bare m-HfO₂(001) surface, surface Hf atom (bonded to 6 O and H; 1.2 Å below the adsorbate-free surface's top heavy atom) beside reacted B2H6 (split into BH2 (on Hf and O) and BH4 (on Hf)), surface coverage 0.95 nm⁻²; r2SCAN on r2SCAN+rVV10 geometries (remark: the surface is metastable, as it has a lower form; other products may be lower); Bader charge of Hf (ground state): 2.60 e; Bader charge of Hf (with the core hole, counting its charge): 2.73 e